First-principles data

Cd3BeO4 (Pmn21), at 300 K; r²SCAN; phonon frequency at which cumulative κ_lat reaches 50% of the total: 47 cm⁻¹; phonon frequency at which cumulative κ_lat reaches 90% of the total: 105 cm⁻¹